Relaxed structures from a DFT study of Hf on Ga's site near the interface of amorphous HfO2 on amorphous InGaZnO4

They can include metastable forms and reference structures, such as a clean host or a free molecule. Learned potentials proposed many of the starting structures, and made any amorphous part.

A periodic cell (Ga19Hf41In20O160Zn20, charge +1), relaxed in r2SCAN:
260
Lattice="11 0 0 0 11 0 0 0 26.3517" pbc="T T T"
O 7.813 1.069 0.063
O 6.004 8.428 0.137
In 1.678 9.346 0.234
O 5.131 0.113 0.468
O 4.323 5.751 0.462
Ga 0.832 4.369 0.728
O 3.39 8.304 0.696
In 9.475 2.209 0.887
O 10.345 5.645 0.939
Zn 5.19 2.048 1.005
O 0.178 8.004 1.126
O 7.603 9.803 1.549
O 7.158 5.504 1.739
Zn 6.969 7.598 1.654
In 4.791 9.603 1.833
In 1.852 1.079 1.908
In 9.669 9.597 1.897
O 0.712 10.33 1.868
O 0.712 2.872 1.988
O 1.81 5.387 2.005
Zn 7.235 0.632 2.059
O 3.625 2.19 2.207
In 3.608 6.635 2.246
O 6.591 2.465 2.344
Ga 8.963 5.577 2.315
O 8.778 7.521 2.366
Ga 0.618 6.797 2.473
O 9.229 0.906 2.651
O 9.199 3.717 2.676
O 5.327 7.798 2.822
Zn 2.915 3.811 2.908
Zn 6.159 4.247 2.889
O 3.172 10.489 2.859
O 1.952 7.85 3.149
O 5.83 10.904 3.394
O 4.482 4.906 3.47
Ga 1.584 9.643 3.583
Zn 4.217 0.987 3.724
O 10.45 5.983 3.69
Zn 8.11 2.487 3.818
In 0.086 3.886 3.798
O 10.33 9.348 3.975
O 1.211 0.673 4.105
In 10.198 0.443 4.621
O 1.974 4.027 4.611
O 7.693 6.05 4.565
In 9.146 7.654 4.606
In 5.792 7.224 4.773
Ga 6.845 10.434 4.824
O 6.789 3.328 5.03
O 3.654 6.818 4.976
O 7.3 8.71 5.021
O 8.182 0.743 5.21
O 10.244 2.7 5.256
O 3.751 1.804 5.407
O 2.042 9.464 5.44
In 3.661 4.793 5.56
Ga 7.303 4.853 5.912
In 2.02 0.682 6.072
Zn 5.457 2.215 6.075
Ga 2.981 8.039 6.114
O 5.974 0.166 6.287
O 5.651 5.618 6.309
O 9.918 7.582 6.601
O 10.98 10.787 6.553
O 4.764 8.496 6.673
Zn 0.393 8.86 6.805
Ga 10.705 3.178 6.978
Ga 7.814 1.082 7.051
O 8.382 4.948 7.414
Ga 4.873 10.191 7.379
O 1.861 7.544 7.485
O 1.045 1.983 7.608
O 3.303 4.484 7.595
O 0.088 4.875 7.576
O 6.555 2.318 7.683
Zn 5.529 6.981 7.694
O 3.142 10.753 7.664
O 9.272 2.252 7.788
Ga 9.748 6.193 7.772
Zn 1.811 5.67 8.108
O 8.491 10.706 8.063
In 10.433 0.513 8.481
O 7.234 7.271 8.594
In 7.91 3.528 8.953
O 0.619 9.658 9.018
O 5.755 10.415 8.952
Zn 2.223 2.196 9.061
In 7.494 9.22 9.076
O 4.571 6.371 9.243
Ga 2.471 9.947 9.204
Ga 4.283 4.441 9.26
Zn 5.669 1.36 9.375
O 4.088 2.554 9.426
O 10.181 6.816 9.56
O 3.755 8.835 9.886
O 6.167 4.423 9.961
O 2.429 5.388 10.078
O 2.388 0.365 10.329
O 7.305 1.961 10.268
In 6.377 6.515 10.447
O 10.16 1.094 10.495
Ga 3.268 7.094 10.527
Hf 10.852 8.533 10.53
O 9.085 4.093 10.643
O 9.021 9.457 10.57
O 1.53 2.635 10.849
O 6.482 8.689 11.014
Ga 9.765 5.797 11.146
Ga 4.927 9.769 11.094
O 1.667 7.858 11.205
In 8.312 0.498 11.287
O 5.301 0.559 11.303
Zn 0.831 0.685 11.465
In 3.615 1.732 11.52
Ga 1.888 4.273 11.531
Zn 6.889 3.272 11.708
O 8.063 6.363 11.657
O 3.789 3.859 11.754
O 4.601 6.658 11.89
O 0.181 4.92 12.047
In 9.948 3.012 12.251
O 10.267 7.511 12.338
O 0.325 9.831 12.32
In 8.229 8.45 12.444
O 4.205 9.263 12.717
Ga 4.567 5.079 12.81
O 8.096 2.054 12.866
Ga 1.068 8.174 13.027
O 6.258 4.402 13.14
O 8.248 10.468 13.098
O 0.087 1.508 13.161
O 2.993 0.893 13.332
Zn 5.383 7.972 13.433
O 1.832 3.692 13.483
Zn 7.8 5.708 13.626
O 1.719 6.533 13.703
Zn 10.328 10.732 13.735
O 9.485 4.474 13.914
O 7.142 7.536 13.896
Zn 3.366 10.122 14.18
Hf 0.5 4.99 14.287
Hf 1.753 1.923 14.476
O 4.203 5.399 14.605
Hf 7.709 0.974 14.675
O 1.783 8.817 14.709
O 5.926 2.257 15.039
O 4.603 8.026 15.255
O 9.365 0.049 15.357
Hf 5.644 4.207 15.392
Hf 2.901 6.988 15.351
O 0.958 0.346 15.625
O 0.367 3.04 15.611
O 7.32 5.192 15.556
O 6.393 10.812 15.743
O 8.673 2.413 15.794
O 10.366 5.944 15.793
O 3.172 2.503 15.897
O 1.823 5.313 16.041
O 3.836 10.46 16.039
Hf 9.096 4.37 16.158
Hf 4.788 1.159 16.356
Hf 10.341 1.366 16.679
Hf 5.609 9.06 16.709
Hf 1.068 9.636 16.78
O 7.312 8.059 16.982
O 2.173 7.766 17.101
O 10.598 8.174 17.174
O 5.385 4.363 17.331
Hf 1.866 3.481 17.387
Hf 0.498 6.347 17.492
O 10.799 4.237 17.632
O 10.408 10.597 17.788
O 8.224 4.736 17.93
O 4.87 7.413 17.864
O 5.68 1.507 18.041
O 0.983 1.818 18.107
Hf 6.602 6.184 18.174
Hf 8.867 8.77 18.163
O 2.211 10.228 18.246
O 9.31 1.983 18.337
O 3.278 2.582 18.543
O 2.005 5.218 18.625
O 5.058 9.888 18.554
O 7.862 10.453 18.608
Hf 3.433 8.508 19.042
Hf 5.116 3.291 19.174
O 7.99 7.223 19.244
Hf 9.696 3.819 19.311
O 10.47 6.103 19.311
Hf 9.509 0.425 19.646
Hf 2.449 0.881 19.596
O 5.699 5.374 19.72
O 1.544 7.803 19.701
Hf 6.179 0.237 19.799
O 9.871 8.982 19.97
O 6.746 2.52 20.145
O 4.452 1.259 20.366
Hf 1.269 5.789 20.424
O 0.425 0.241 20.506
O 8.51 4.809 20.561
O 2.88 9.977 20.581
O 0.345 4 20.651
O 4.153 7.638 20.689
O 9.56 2.233 20.797
O 4.146 3.851 20.864
Hf 9.152 6.712 20.94
O 7.983 0.21 20.972
Hf 0.685 9.176 21.04
O 2.163 2.014 21.308
O 5.886 9.927 21.463
Hf 4.587 5.747 21.645
Hf 7.428 3.521 21.746
O 0.06 7.044 21.756
Hf 0.281 2.238 21.863
O 7.817 7.856 21.881
O 2.454 5.947 22.015
Hf 4.018 2.334 22.319
O 6.439 5.214 22.304
Hf 4.072 9.242 22.264
Hf 7.807 9.807 22.427
O 10.009 9.597 22.549
O 1.983 8.717 22.587
O 3.938 0.23 22.838
O 6.048 2.416 22.87
O 8.89 5.689 22.886
O 5.013 7.406 23.111
O 8.579 2.935 23.306
O 4.061 4.313 23.252
O 0.538 0.83 23.434
O 0.3 3.413 23.501
Hf 1.45 6.999 23.485
Hf 7.173 6.739 23.573
O 8.447 0.109 24.033
O 7.182 8.764 24.142
O 3.151 2.111 24.27
Hf 9.608 4.438 24.363
Hf 10.33 10.438 24.379
O 3.869 9.286 24.524
O 6.053 0.304 24.558
Hf 7.177 2.039 24.622
O 0.017 6.041 24.618
O 2.877 6.392 24.728
Hf 4.053 0.263 24.871
O 5.822 5.849 24.907
O 0.548 8.643 24.888
Hf 1.129 2.093 24.989
Hf 3.964 4.381 25.211
O 8.414 6.346 25.304
Hf 4.516 7.45 25.349
O 5.484 3.025 25.693
O 8.175 3.621 25.677
Hf 7.217 10.043 25.799
O 10.724 0.839 25.906
O 10.69 3.391 25.928
Hf 10.094 7.295 25.897
O 9.245 9.261 25.913
O 2.209 3.707 26.009
O 2.317 0.412 26.124
Zn 6.91 4.986 26.261

A periodic cell (Ga19Hf41In20O160Zn20, charge +1), relaxed in r2SCAN:
260
Lattice="11 0 0 0 11 0 0 0 26.3517" pbc="T T T"
O 7.88 1.059 0.056
O 6.074 8.416 0.104
In 1.745 9.331 0.22
O 4.405 5.73 0.446
O 5.195 0.105 0.463
Ga 0.91 4.363 0.713
O 3.458 8.287 0.678
In 9.541 2.199 0.871
O 10.413 5.629 0.907
Zn 5.256 2.043 0.981
O 0.235 7.992 1.113
O 7.66 9.794 1.531
Zn 7.026 7.569 1.611
O 7.225 5.481 1.689
In 4.855 9.594 1.821
O 0.775 10.324 1.846
In 1.915 1.075 1.89
In 9.729 9.582 1.857
Zn 7.293 0.625 2.048
O 0.791 2.882 1.99
O 1.878 5.394 1.986
O 3.687 2.191 2.183
In 3.674 6.628 2.221
Ga 9.032 5.556 2.262
O 8.827 7.497 2.337
O 6.631 2.455 2.369
Ga 0.683 6.796 2.463
O 9.273 0.903 2.635
O 9.251 3.701 2.654
Zn 6.19 4.259 2.815
O 5.399 7.785 2.791
O 3.231 10.489 2.841
Zn 2.965 3.8 2.903
O 2.011 7.853 3.14
O 5.888 10.894 3.389
O 4.537 4.898 3.461
Ga 1.637 9.647 3.559
Zn 4.286 0.992 3.692
O 10.501 5.971 3.658
Zn 8.142 2.516 3.835
In 0.135 3.883 3.792
O 10.382 9.341 3.93
O 1.249 0.7 4.068
In 10.223 0.446 4.559
O 2.024 4.047 4.605
O 7.721 6.04 4.564
In 9.184 7.647 4.55
In 5.856 7.228 4.756
Ga 6.902 10.435 4.822
O 3.741 6.847 4.928
O 7.347 8.709 4.999
O 6.846 3.31 5.095
O 8.223 0.739 5.237
O 10.245 2.732 5.25
O 3.796 1.813 5.368
O 2.112 9.494 5.416
In 3.702 4.832 5.548
Ga 7.325 4.867 5.926
In 2.057 0.723 6.03
Zn 5.478 2.234 6.071
Ga 3.045 8.054 6.068
O 6.026 0.161 6.301
O 5.677 5.638 6.335
O 0.017 10.778 6.441
O 9.952 7.585 6.525
O 4.795 8.517 6.703
Zn 0.457 8.831 6.734
Ga 10.664 3.199 6.982
Ga 7.756 1.028 7.09
O 1.886 7.476 7.356
Ga 4.91 10.212 7.398
O 8.377 4.978 7.453
O 1.03 2.005 7.59
O 3.308 4.506 7.582
O 0.06 4.881 7.615
O 3.199 10.845 7.635
O 6.494 2.295 7.741
Ga 9.755 6.254 7.744
Zn 5.553 6.996 7.733
O 9.241 2.233 7.798
Zn 1.795 5.678 8.081
O 8.458 10.637 8.084
In 10.439 0.482 8.3
O 7.198 7.299 8.702
O 0.719 9.615 8.796
In 7.844 3.519 8.951
O 5.697 10.471 9.022
Zn 2.101 2.299 9.134
In 7.429 9.246 9.243
Ga 2.502 10.082 9.166
Ga 4.224 4.546 9.256
O 4.537 6.44 9.281
Zn 5.596 1.426 9.468
O 10.179 6.978 9.482
O 3.986 2.7 9.598
O 3.655 8.906 9.945
O 6.124 4.45 10.053
O 2.417 5.401 10.112
O 2.298 0.502 10.278
O 7.345 1.9 10.262
O 10.298 0.316 10.352
Hf 10.864 8.916 10.442
O 9.087 4.031 10.598
In 6.325 6.585 10.569
Ga 3.162 7.152 10.559
Ga 9.644 5.793 10.82
O 8.915 9.178 10.77
O 1.254 2.76 10.867
O 6.341 8.729 11.106
Ga 4.854 9.865 11.117
O 1.482 7.917 11.165
In 8.46 0.567 11.362
O 5.149 0.685 11.357
Zn 0.808 0.791 11.574
In 3.481 1.855 11.597
Ga 1.643 4.403 11.583
Zn 6.785 3.264 11.708
O 8.14 6.427 11.685
O 0.017 5.291 11.927
O 4.509 6.706 11.921
O 3.371 3.885 12.223
O 0.215 9.821 12.363
In 9.847 3.266 12.5
In 8.375 8.401 12.687
O 4.082 9.412 12.744
O 7.944 2.122 12.873
Ga 4.417 5.172 12.909
O 10.693 1.469 13.089
O 6.128 4.445 13.142
Ga 1.083 8.257 13.052
O 8.083 10.49 13.075
O 2.499 0.969 13.212
O 10.342 7.496 13.363
Zn 5.318 8.149 13.416
O 1.981 6.612 13.515
O 0.988 3.82 13.577
Zn 7.666 5.728 13.728
O 7.014 7.535 13.906
Zn 10.208 10.676 13.876
O 9.319 4.611 13.998
Hf 0.178 5.691 14.156
Zn 3.233 10.317 14.158
Hf 1.373 2.062 14.488
Hf 7.375 0.938 14.624
O 4.237 5.484 14.74
O 1.803 8.825 14.735
O 5.595 2.217 15.055
Hf 2.956 7.072 15.316
O 4.617 8.221 15.296
O 0.578 0.253 15.423
Hf 5.637 4.192 15.419
O 8.91 10.844 15.395
O 8.362 2.334 15.719
O 7.303 5.168 15.7
O 6.031 10.794 15.705
O 2.82 2.591 15.805
O 0.015 2.744 15.909
O 1.606 5.574 15.86
O 10.155 5.991 15.925
O 3.252 10.754 16.024
Hf 9.151 4.232 16.217
Hf 4.499 1.226 16.527
Hf 9.935 1.117 16.565
Hf 5.812 8.986 16.741
Hf 1.258 9.721 16.72
O 7.494 8.011 16.922
O 2.344 7.83 17.137
O 10.765 8.234 17.126
O 5.33 4.235 17.337
Hf 1.746 3.35 17.474
Hf 0.558 6.386 17.466
O 10.855 4.305 17.646
O 10.497 10.594 17.803
O 5.052 7.362 17.869
O 5.839 1.442 18.019
O 8.281 4.585 17.977
Hf 6.736 6.081 18.145
Hf 9.012 8.725 18.141
O 3.449 2.251 18.232
O 9.309 1.956 18.298
O 2.235 10.247 18.333
O 5.088 9.893 18.473
O 7.959 10.391 18.537
O 2.09 5.122 18.558
O 1.01 1.986 18.664
Hf 3.529 8.478 19.006
Hf 5.195 3.182 19.152
O 8.103 7.157 19.199
Hf 9.823 3.748 19.319
O 10.573 6.104 19.322
Hf 9.67 0.394 19.64
Hf 6.305 0.229 19.73
Hf 2.544 0.825 19.672
O 5.834 5.262 19.692
O 1.652 7.752 19.683
O 9.971 8.94 19.961
O 6.83 2.472 20.149
O 4.545 1.257 20.347
Hf 1.38 5.75 20.387
O 0.519 0.152 20.601
O 8.638 4.753 20.559
O 4.262 7.574 20.639
O 3 9.907 20.594
O 0.417 4.019 20.728
O 9.691 2.172 20.764
O 4.15 3.815 20.787
O 8.101 0.155 20.905
Hf 9.253 6.67 20.926
Hf 0.787 9.106 21.038
O 2.267 1.98 21.371
O 5.98 9.909 21.419
Hf 4.674 5.706 21.587
Hf 7.505 3.516 21.725
O 0.161 7.015 21.748
O 7.899 7.827 21.845
Hf 0.382 2.217 21.87
O 2.551 5.921 21.99
Hf 4.183 9.214 22.244
Hf 4.114 2.321 22.317
O 6.52 5.198 22.276
Hf 7.9 9.776 22.387
O 2.084 8.679 22.591
O 10.073 9.55 22.559
O 4.034 0.21 22.826
O 6.144 2.4 22.865
O 8.971 5.674 22.874
O 5.095 7.383 23.08
O 4.159 4.283 23.212
O 8.681 2.917 23.261
O 0.62 0.808 23.448
O 0.395 3.388 23.511
Hf 7.25 6.729 23.55
Hf 1.542 6.959 23.459
O 8.519 0.113 24.006
O 7.263 8.758 24.11
O 3.255 2.103 24.275
Hf 9.703 4.417 24.337
Hf 10.401 10.421 24.365
O 3.957 9.262 24.509
O 6.127 0.298 24.557
Hf 7.286 2.007 24.588
O 0.102 6.019 24.603
O 2.967 6.345 24.707
Hf 4.129 0.238 24.857
O 5.897 5.835 24.878
O 0.622 8.628 24.877
Hf 1.211 2.07 24.997
Hf 4.038 4.361 25.181
O 8.486 6.344 25.282
Hf 4.593 7.428 25.326
O 8.268 3.597 25.64
O 5.587 3.046 25.696
Hf 7.286 10.028 25.78
O 10.791 0.825 25.91
O 10.773 3.373 25.924
Hf 10.168 7.278 25.869
O 9.313 9.253 25.899
O 2.291 3.692 26.003
O 2.388 0.395 26.107
Zn 6.959 4.924 26.219

A periodic cell (Ga19Hf41In20O160Zn20, charge +1), relaxed in r2SCAN:
260
Lattice="11 0 0 0 11 0 0 0 26.3517" pbc="T T T"
O 7.864 1.058 0.059
O 6.014 8.411 0.124
In 1.678 9.341 0.254
O 4.367 5.692 0.419
O 5.162 0.13 0.471
O 3.402 8.293 0.643
Ga 0.847 4.339 0.714
In 9.544 2.15 0.864
O 10.351 5.593 0.871
Zn 5.194 2.066 0.986
O 0.153 7.975 1.171
O 7.591 9.792 1.546
O 7.136 5.418 1.65
Zn 6.89 7.447 1.585
In 4.864 9.583 1.798
In 1.879 1.055 1.911
In 9.661 9.566 1.888
O 0.745 10.277 1.94
Zn 7.234 0.643 2.023
O 0.702 2.827 1.977
O 1.784 5.373 2.019
In 3.568 6.628 2.087
O 3.632 2.205 2.218
Ga 8.954 5.493 2.17
O 8.708 7.449 2.286
O 6.558 2.483 2.358
Ga 0.611 6.8 2.53
O 9.26 0.83 2.583
O 9.18 3.656 2.631
O 5.249 7.75 2.804
Zn 2.962 3.836 2.926
Zn 6.127 4.292 2.935
O 3.252 10.465 2.856
O 1.988 7.832 3.162
O 5.848 10.905 3.371
O 4.458 5.042 3.556
O 10.381 5.943 3.639
Ga 1.747 9.632 3.611
Zn 4.254 0.999 3.716
Zn 8.037 2.482 3.808
In 0.061 3.883 3.759
O 1.27 0.549 4.137
O 10.122 9.293 4.082
In 10.179 0.5 4.503
O 7.451 5.94 4.456
In 8.849 7.553 4.454
O 1.947 3.922 4.58
In 5.473 7.111 4.769
Ga 6.808 10.356 4.809
O 6.682 3.251 5.02
O 7.051 8.583 5.027
O 8.135 0.688 5.164
O 10.199 2.629 5.151
O 3.36 6.767 5.332
O 3.703 1.77 5.399
O 1.895 9.336 5.572
In 3.509 4.725 5.664
Ga 7.145 4.8 5.862
Zn 5.397 2.129 6.088
Zn 10.95 9.029 6.055
In 2.003 0.655 6.16
O 5.972 0.082 6.299
O 5.534 5.572 6.358
O 9.831 7.498 6.371
Ga 2.75 7.984 6.528
O 10.886 10.92 6.455
Ga 10.676 3.015 6.888
O 4.56 8.488 6.859
Ga 7.759 0.98 7.028
O 0.151 4.757 7.176
O 8.32 4.865 7.281
Ga 9.779 6 7.397
Ga 4.927 10.161 7.491
O 1.028 1.957 7.687
O 6.485 2.236 7.677
O 9.208 2.203 7.741
O 3.218 4.393 7.692
Zn 5.56 7.006 7.7
O 3.255 10.91 7.752
O 1.631 7.446 7.96
O 8.521 10.594 7.982
Zn 1.674 5.457 8.258
In 10.402 0.478 8.477
O 7.211 7.286 8.617
In 7.807 3.493 8.869
O 0.819 9.907 8.9
O 5.85 10.44 9.03
O 10.284 6.36 9.166
O 4.515 6.473 9.225
In 7.672 9.187 9.194
Zn 2.031 2.377 9.294
Ga 4.242 4.537 9.304
Zn 5.538 1.398 9.421
Ga 2.586 10.258 9.357
Hf 0.263 8.142 9.601
O 3.981 2.676 9.67
O 6.135 4.529 9.929
O 3.733 9.003 10.059
O 7.177 2.038 10.245
O 2.484 5.364 10.17
O 9.512 8.788 10.335
O 2.306 0.643 10.483
O 10.031 0.863 10.467
In 6.389 6.615 10.504
Ga 3.28 7.161 10.531
O 8.949 3.936 10.648
Ga 9.642 5.632 10.755
O 1.031 2.897 10.897
O 1.539 7.86 11.041
O 6.658 8.786 11.048
Ga 5.075 9.811 11.167
O 5.297 0.627 11.372
In 8.187 0.683 11.364
Zn 0.654 0.587 11.55
O 8.227 6.441 11.55
In 3.658 1.816 11.713
Zn 6.968 3.439 11.69
Ga 1.73 4.406 11.665
O 4.633 6.732 11.839
O 0.05 5.318 11.874
O 3.509 3.878 12.192
In 10.061 3.178 12.358
In 8.711 8.416 12.415
O 0.363 9.916 12.537
O 4.398 9.396 12.843
O 7.981 2.14 12.908
Ga 4.521 5.221 12.857
Ga 1.117 8.315 12.986
O 8.239 10.437 12.967
O 6.245 4.54 13.107
O 10.865 1.495 13.209
O 2.797 1.015 13.399
O 2.066 6.684 13.432
O 10.45 7.495 13.367
O 1.169 3.883 13.55
Zn 5.684 8.274 13.609
Zn 7.848 5.778 13.696
O 7.378 7.621 13.789
O 9.452 4.556 13.924
Zn 10.258 10.68 13.885
Hf 0.246 5.716 14.105
Zn 3.385 10.282 14.195
Hf 1.48 2.082 14.473
Hf 7.471 0.993 14.636
O 4.311 5.521 14.684
O 1.926 8.852 14.732
O 5.699 2.263 15.054
Hf 3.034 7.118 15.267
Hf 5.713 4.239 15.384
O 4.767 8.201 15.36
O 9.018 10.892 15.372
O 0.734 0.309 15.53
O 7.395 5.186 15.625
O 8.464 2.353 15.733
O 6.134 10.831 15.713
O 2.922 2.63 15.843
O 1.677 5.648 15.808
O 0.141 2.79 15.916
O 10.223 6.01 15.879
O 3.417 10.714 16.095
Hf 9.223 4.263 16.172
Hf 4.555 1.278 16.516
Hf 10.056 1.149 16.568
Hf 1.336 9.72 16.714
Hf 5.869 9.071 16.814
O 7.531 8.05 16.922
O 2.426 7.839 17.132
O 10.827 8.254 17.115
O 5.42 4.289 17.317
Hf 0.617 6.404 17.425
Hf 1.787 3.352 17.467
O 10.901 4.337 17.636
O 10.489 10.592 17.823
O 8.328 4.626 17.934
O 5.11 7.418 17.931
O 5.87 1.472 18.034
Hf 6.757 6.116 18.149
Hf 9.061 8.756 18.126
O 9.354 1.981 18.286
O 3.49 2.285 18.259
O 2.257 10.252 18.356
O 2.125 5.146 18.543
O 1.046 1.963 18.627
O 5.111 9.928 18.559
O 7.959 10.394 18.553
Hf 3.554 8.495 19.013
Hf 5.23 3.223 19.142
O 8.125 7.191 19.193
Hf 9.828 3.79 19.287
O 10.598 6.128 19.302
Hf 9.667 0.428 19.633
Hf 2.564 0.844 19.67
O 5.846 5.293 19.693
O 1.675 7.771 19.688
Hf 6.315 0.256 19.754
O 9.988 8.915 19.973
O 6.85 2.509 20.161
O 4.564 1.276 20.372
Hf 1.389 5.763 20.36
O 8.635 4.792 20.523
O 0.504 0.173 20.607
O 2.987 9.928 20.622
O 9.685 2.213 20.749
O 0.431 4.028 20.706
O 4.269 7.599 20.662
O 4.162 3.832 20.772
O 8.114 0.163 20.923
Hf 9.265 6.705 20.895
Hf 0.802 9.125 21.029
O 2.267 1.994 21.374
O 5.982 9.93 21.457
Hf 4.674 5.717 21.574
Hf 7.546 3.55 21.727
O 0.164 7.018 21.745
Hf 0.375 2.24 21.86
O 7.904 7.828 21.859
O 2.549 5.931 21.979
Hf 4.176 9.234 22.249
Hf 4.122 2.334 22.304
O 6.51 5.205 22.278
Hf 7.89 9.776 22.394
O 2.069 8.688 22.612
O 10.065 9.546 22.575
O 4.019 0.239 22.839
O 6.162 2.423 22.869
O 8.954 5.633 22.853
O 5.077 7.39 23.09
O 8.723 2.885 23.241
O 4.144 4.285 23.192
Hf 1.521 6.954 23.434
O 0.599 0.814 23.452
O 0.411 3.401 23.511
Hf 7.251 6.719 23.552
O 8.506 0.118 24.019
O 7.243 8.758 24.126
O 3.249 2.132 24.303
Hf 9.688 4.422 24.33
Hf 10.393 10.413 24.366
O 3.965 9.278 24.496
O 6.112 0.301 24.567
Hf 7.314 1.982 24.551
O 0.09 6.025 24.605
O 2.945 6.333 24.696
Hf 4.116 0.249 24.867
O 5.886 5.848 24.876
O 0.595 8.633 24.907
Hf 1.192 2.066 24.993
Hf 3.972 4.34 25.152
O 8.483 6.364 25.252
Hf 4.571 7.425 25.267
O 8.227 3.602 25.587
O 5.55 3.077 25.717
Hf 7.266 10.02 25.79
O 10.803 0.793 25.931
O 10.732 3.34 25.909
Hf 10.139 7.275 25.869
O 9.287 9.262 25.924
O 2.242 3.693 26.023
O 2.374 0.388 26.142
Zn 6.806 4.78 26.215
